Computed values

We ran r²SCAN + T-matrix and Boltzmann transport on Mg on Ge's site in zinc-blende GeSi [F-43m] (ordered model, neutral, 2 unpaired electrons, 1e20 defects/cm³) (remark: this method missed its lab check; leaves out scattering by the defect's spin or reorientation; the change in the bonds probably reaches beyond the atoms calculated; rough, as its electronic state depends on the k-points; the real, disordered material conducts heat much less well; sensitive to a small gap between the defect's levels) and found that its reduction of the lattice thermal conductivity at 300 K is 66 % and its added thermal resistivity at 300 K is 15 m K/kW.
When gaseous TaCl3(OMe)⁻ (singlet, anion of: trichloro(methoxo)tantalum) is calculated with r²SCAN-D4//ωB97X-D3(BJ), the electronic energy of the triplet relative to the singlet is 0.19 eV.
We ran ωB97M-V//ωB97X-D3(BJ) on the gas-phase dissociation [(TaCl5)2]⁻ → TaCl5⁻ + TaCl5 (remark: not checked against measurements) and found that its dissociation energy at 0 K is 1.32 eV.
When CaHfO3 perovskite ((001) film at -1% biaxial strain, space group P21/m, pseudocubic axes a ≤ b, single domain at 0 K and fixed strain) is calculated with r²SCAN+rVV10 with PBEsol's Born charges and ε∞ (remark: not checked against measurements), the mean static permittivity is 25.6, the static permittivity normal to the film is 24.9, the static permittivity along a is 20.7, the static permittivity along b is 31.3 and the static permittivity along c is 24.9.
We ran rev-vdW-DF2 on the reaction Ti(N(CH3)2)2Cl* → Ti(N(CH3)2)2* + Cl* on N/Ti-terminated TiN(100) (remark: this method missed its lab check) and found that its activation barrier from the adsorbed reactant is 1.03 eV.
When Cd2Rb5Tl11 [Amm2] (r2SCAN structure, axes a < c < b) is calculated with DFT-HSE06 (remark: it may really have a gap in this method), the mean Fermi velocity is 7.51 ×10⁵ m/s.
We ran CCSD(T)//PBE0-D3(BJ) on the gas-phase reaction ZnMe(O2CH) → ZnHMe + CO2 (remark: not checked against measurements) and found that its activation enthalpy at 298 K (one step) is 150.2 kJ/mol.
When aqueous In-Sb scission with HCl as the etching species (In(OH)2(H2O)-SbH2 cluster for InSb) (3 further explicit waters, etchant at 1 mol/L, its parts already together, a path on which the metal first binds the new group) is calculated with ωB97M-V/SMD//B3LYP-D4 (remark: this method missed its lab check; the metal has fewer neighbors than in many solids, so may react far more easily than its film; the metal may hold too few waters; ωB97M-V's barriers on metals are below measured ones), the Gibbs energy barrier at 25 °C (largest rise from the reactants or any minimum reached first) is 133.4 kJ/mol and the log10 of the Eyring rate per bond in s⁻¹ (25 °C, 1 mol/L of preassociated etchant) is -10.6.
When a surface Ga atom (bonded to 3 N, and to Cl of the adsorbate; 0.1 Å above the adsorbate-free surface's top heavy atom) beside reacted BCl3 (split into BCl2 (on N) and Cl (on Ga)) on clean GaN(10-10) slab (coverage 1.01 per nm²) is calculated with PBEsol ΔSCF on r²SCAN+rVV10 geometries (remark: its lab check passed, but had no case like this; other products may be lower), the core-level Ga 2p3/2 binding-energy shift (relative to the substrate's own line) is -0.03 eV.
When chlorine incorporated on the oxygen sublattice (Cl_O) in rock salt MgO (in the growth that favours it most, with chemical potentials relative to the elements of -3.24 eV for Cl and -5.95 eV for O) is calculated with r²SCAN with HSE06 band edges + a hydrogenic model with r²SCAN's band mass (remark: not checked against measurements), the formation energy with Fermi level at valence band top (charge 0) is 5.03 eV.
We ran RPBE//r²SCAN+rVV10 on the reaction NH3(g) → N(surface) + 3/2 H2(g) on N-covered NiAl(110) at a coverage of 13.0 N atoms/nm², starting from the clean surface (0.92 nm² cell) (remark: r2SCAN+rVV10 missed its lab check; a rebuilt layer, which a real surface needn't reach) and found that its mean reaction energy (from zero up to this coverage) is 0.77 eV.
We ran LAK + Boltzmann transport with a constant mean free path on trigonal BaSi2 [P-3m1] (r2SCAN structure) (remark: the same calculation in r2SCAN missed its lab check) and found that its apparent carrier density from the size of the mean Hall coefficient at 295 K is 2.49 ×10²² cm⁻³ and its Hall mobility at 295 K per nm of mean free path is 0.773 cm²/(V s).
We ran collision theory for hard spheres 5 Å across on the vapor-phase conversion of Al(CH3)3 and AlI3 into Al(CH3)2I and Al(CH3)I2 by exchange of ligands (remark: not checked against measurements; no saddle was found, and the real rate may be far lower) and found that its log10 of an upper bound on the rate constant in cm³ molecule⁻¹ s⁻¹ (100 °C, high-pressure limit) is -9.5, its log10 of an upper bound on the rate constant in cm³ molecule⁻¹ s⁻¹ (200 °C, high-pressure limit) is -9.5, its log10 of an upper bound on the rate constant in cm³ molecule⁻¹ s⁻¹ (300 °C, high-pressure limit) is -9.5 and its log10 of an upper bound on the rate constant in cm³ molecule⁻¹ s⁻¹ (400 °C, high-pressure limit) is -9.4.
We ran rev-vdW-DF2 on the band of the scissor of CH2 bonded to C and Si (one mode per cell) at the reacting site after the step N-H* + Si(nPr)Cl3 → N-Si(nPr)Cl2* + HCl on β-Si3N4(0001) with 6.0 NH2/nm² and 6.0 NH/nm² (1.5 nm² cell) (remark: such values missed their lab check in r2SCAN+rVV10; the product may have lower forms) and found that its harmonic wavenumber is 1383 cm-1.
When Al in place of Hf at the 180° domain wall on (010) in polar orthorhombic (Pca21) HfO2 (with the tetragonal pattern reversed and the polar layers in register, which is locally Pbca, charge -1, defect at (0, 0, 0) of the non-polar parent's cell, one defect per 53 Å² of wall, wall moving with oxygen crossing the cation plane) is calculated with r²SCAN+rVV10 (remark: not checked against measurements), the barrier for the same area of wall without the defect is 0.826 eV.
When the transition state of the gas-phase reaction CH3C(O)OH + Si(CH3)(OSiH3)3 → CH4 + Si(OSiH3)3(OC(O)(CH3)) (singlet path; second reactant: a molecular model of a methyl; surface modeled: a low-k organosilicate) is calculated with ωB97X-D3(BJ), the magnitude of the imaginary frequency is 1174 cm-1 and the total Hirshfeld charge on the first reactant's atoms is 0.07 e.
When the aqueous cleavage of the Si-N bond of Si(NH2)2(OH)-NHSiH3 (a cluster model of silicon nitride) by OH⁻ (no further explicit waters, etchant at 1 mol/L, associative path) is calculated with DLPNO-CCSD(T)/CBS//B3LYP-D4 plus ωB97M-V/SMD solvation (remark: this method missed its lab check; with so few waters the separated reactants lie too high, so the etchant seems too reactive), the Gibbs energy of the reactant complex relative to the separated reactants (25 °C) is -31.9 kJ/mol, the Gibbs energy of the first transition state relative to the separated reactants (Si-O forms and H transfer, 25 °C) is 32.9 kJ/mol, the Gibbs energy of the intermediate relative to the separated reactants (adduct, 25 °C) is -12.4 kJ/mol, the Gibbs energy of the second transition state relative to the separated reactants (Si-N breaks and H transfer, 25 °C) is 40.6 kJ/mol and the Gibbs energy of the product complex relative to the separated reactants (25 °C) is -45.5 kJ/mol.
We ran PBE0-D3(BJ)//ωB97X-D3(BJ) on the dissociative (e,2e) reaction of gas-phase BF3 leading to neutral BF2 and the F⁺ ion (remark: not checked against measurements) and found that its thermochemical threshold energy at 0 K is 24.54 eV.
When the removal of one chlorine atom from an isolated TaCl2 molecule to leave TaCl is calculated with B2GP-PLYP-D3(BJ)//ωB97X-D3(BJ) (remark: not checked against measurements; includes a large, rough spin-orbit shift; a ground state's spin is unsure; spin-contaminated), the bond dissociation energy at 0 K is 5.15 eV.
We ran HISS on one Cl atom replacing one O atom in a-InGaZnO4 at a reduced density of 4.75 g/cm³ (Fermi level at the conduction band minimum, against ½Cl2 and ½O2) (remark: a learned potential made the glass; not checked against measurements) and found that its standard deviation over sites of the formation energy (charge +1) is 0.44 eV.
We ran r²SCAN-D4//ωB97X-D3(BJ) on the gas-phase ion-pair formation e⁻ + HfCp2(OH)2 → HfCp(OH)2⁺ + Cp⁻ + e⁻ (remark: not checked against measurements) and found that its thermochemical threshold energy at 0 K is 7.77 eV.
We ran PBE0-D3(BJ)//ωB97X-D3(BJ) on the gas-phase dissociative electron attachment e⁻ + FeCpH(CO)2 → FeCp(CO)2 + H⁻ (remark: not checked against measurements) and found that its thermochemical threshold energy at 0 K is 1.89 eV.
We ran DFT-r2SCAN on a vacant Ga site near the interface of an amorphous Al2O3 overlayer on amorphous InGaZnO4 (0.4 Å into the amorphous InGaZnO4 from interface 1) (remark: one site in one model; shallow levels aren't counted; includes a wider rearrangement of the stack) and found that its stable charge with the Fermi level at the VBM of amorphous InGaZnO4 is 1 e and its stable charge with the Fermi level at the CBM of amorphous InGaZnO4 is -3 e.
We ran a collision-limit estimate on CCSD(T)//PBE0-D3(BJ) on the gas-phase reaction TiEt(OMe)3 → TiEt(OMe)2 + OMe (remark: not checked against measurements) and found that its log10 of an upper bound on the high-pressure rate constant in s⁻¹ (200 °C) is -29.3, its log10 of an upper bound on the high-pressure rate constant in s⁻¹ (300 °C) is -20.8 and its log10 of an upper bound on the high-pressure rate constant in s⁻¹ (400 °C) is -14.7.